At the ωB97M-V with measured sublimation enthalpies and rev-vdW-DF2's formation energy of the solid level, the reaction 2 Al(CH3CH(CH2)CH3)3(g) + Ir(C2H4)2Cp(g) → IrAl(s) + AlCp(g) + 6 CH3C(CH2)CH3(g) + 2 C2H4(g) + 3 H2(g) (remark: this method missed its lab check) shows a reaction enthalpy at 298 K of 2.96 eV.